{"compound": "a-InZnO (In:Zn = 1:5)", "system": "In atom (bonded to 6 O; 3.31 Å from the defect) at an O vacancy holding two H (charge +2; as one H on metal and a hydroxyl; the missing O was bonded to 2 In and 2 Zn; nearest metals Zn at 1.9 Å, Zn at 1.9 Å, In at 2.6 Å, In at 2.9 Å and Zn at 3.3 Å)", "method": "DFT (r2SCAN)", "remark": "not checked against measurements; a learned potential made the glass; without the cell's charged background, about 0.2 eV higher per unit of positive charge; with the core hole its sign may differ", "initial-state In 1s binding-energy shift (relative to its element's mean in the defect-free film) [eV]": -0.15, "initial-state In 1s binding-energy shift (relative to the same atom without the defect) [eV]": 0.20}
{"compound": "amorphous indium gallium zinc oxide with an atomic ratio of In:Ga:Zn = 3:1:1", "system": "In atom (bonded to 6 O; to 5 O without the defect; 2.85 Å from the defect) at interstitial H (charge -1; as a hydroxyl; nearest metals In at 2.6 Å, Zn at 2.8 Å, In at 2.8 Å, In at 2.9 Å and In at 3.0 Å)", "method": "DFT (r2SCAN)", "remark": "not checked against measurements; a learned potential made the glass; it may ionize in a larger cell; metals trap two of the electrons, and in HSE06 such forms are almost never as stable as charge +1; includes a lasting rearrangement of the glass; without the cell's charged background, about 0.2 eV higher per unit of positive charge; with the core hole its sign may differ", "initial-state In 1s binding-energy shift (relative to its element's mean in the defect-free film) [eV]": -0.06, "initial-state In 1s binding-energy shift (relative to the same atom without the defect) [eV]": 0.00}
{"compound": "amorphous indium gallium zinc oxide with an atomic ratio of In:Ga:Zn = 3:1:2", "system": "In atom (bonded to 6 O; 2.63 Å from the defect) at interstitial H (charge -1; as a hydroxyl; nearest metals Ga at 2.3 Å, Zn at 2.5 Å, In at 2.6 Å, In at 2.8 Å and Zn at 2.8 Å)", "method": "DFT (r2SCAN)", "remark": "not checked against measurements; a learned potential made the glass; it may ionize in a larger cell; metals trap two of the electrons, and in HSE06 such forms are almost never as stable as charge +1; without the cell's charged background, about 0.2 eV higher per unit of positive charge; with the core hole its sign may differ", "initial-state In 1s binding-energy shift (relative to its element's mean in the defect-free film) [eV]": -0.10, "initial-state In 1s binding-energy shift (relative to the same atom without the defect) [eV]": 0.04}
{"compound": "amorphous In-Ga oxide (In:Ga = 2:1)", "system": "In atom (bonded to 5 O; to 4 O without the defect; 3.74 Å from the defect) at an O vacancy (charge 0; the missing O was bonded to 4 In; nearest metals In at 1.7 Å, In at 1.9 Å, In at 2.3 Å, In at 2.4 Å and Ga at 3.5 Å)", "method": "DFT (r2SCAN)", "remark": "not checked against measurements; a learned potential made the glass; it may ionize in a larger cell; with the core hole its sign may differ", "initial-state In 1s binding-energy shift (relative to its element's mean in the defect-free film) [eV]": 0.23, "initial-state In 1s binding-energy shift (relative to the same atom without the defect) [eV]": 0.07}
{"compound": "a-InZnO (In:Zn = 5:1)", "system": "In atom (bonded to 5 O; to 4 O without the defect; 3.65 Å from the defect) at an O vacancy (charge +2; the missing O was bonded to 3 In; nearest metals In at 2.5 Å, In at 2.6 Å, In at 2.6 Å, In at 3.4 Å and In at 3.4 Å)", "method": "DFT (r2SCAN)", "remark": "not checked against measurements; a learned potential made the glass; without the cell's charged background, about 0.2 eV higher per unit of positive charge; with the core hole its sign may differ", "initial-state In 1s binding-energy shift (relative to its element's mean in the defect-free film) [eV]": 0.79, "initial-state In 1s binding-energy shift (relative to the same atom without the defect) [eV]": 0.08}
{"compound": "amorphous indium gallium zinc oxide with an atomic ratio of In:Ga:Zn = 3:2:1", "system": "In atom (neighbours O at 2.08, 2.13, 2.22, 2.26, 2.27 and 2.58 Å; nearest metal In at 3.17 Å; 2.59 Å from the defect) at interstitial H (charge +1; as a hydroxyl; nearest metals Ga at 2.4 Å, Zn at 2.4 Å, Zn at 2.6 Å, In at 2.6 Å and In at 2.7 Å)", "method": "DFT (r2SCAN)", "remark": "not checked against measurements; a learned potential made the glass; without the cell's charged background, about 0.2 eV higher per unit of positive charge; with the core hole its sign may differ", "initial-state In 1s binding-energy shift (relative to its element's mean in the defect-free film) [eV]": 0.40, "initial-state In 1s binding-energy shift (relative to the same atom without the defect) [eV]": 0.41}
{"compound": "amorphous indium gallium zinc oxide with an atomic ratio of In:Ga:Zn = 4:1:1", "system": "In atom (bonded to 6 O; 3.90 Å from the defect) at an O vacancy (charge 0; the missing O was bonded to 2 In and 1 Ga; nearest metals In at 1.3 Å, In at 1.9 Å, Ga at 2.6 Å, Zn at 3.1 Å and In at 3.9 Å)", "method": "DFT (r2SCAN)", "remark": "not checked against measurements; a learned potential made the glass; with the core hole its sign may differ", "initial-state In 1s binding-energy shift (relative to its element's mean in the defect-free film) [eV]": -0.39, "initial-state In 1s binding-energy shift (relative to the same atom without the defect) [eV]": -0.04}
{"compound": "amorphous-phase In2O3", "system": "In atom (bonded to 6 O; 3.73 Å from the defect) at an O vacancy holding two H (charge 0; as two H on metals; the missing O was bonded to 3 In; nearest metals In at 2.2 Å, In at 2.3 Å, In at 2.4 Å, In at 3.2 Å and In at 3.2 Å)", "method": "DFT (r2SCAN)", "remark": "not checked against measurements; a learned potential made the glass; with the core hole its sign may differ", "initial-state In 1s binding-energy shift (relative to its element's mean in the defect-free film) [eV]": 0.10, "initial-state In 1s binding-energy shift (relative to the same atom without the defect) [eV]": -0.04}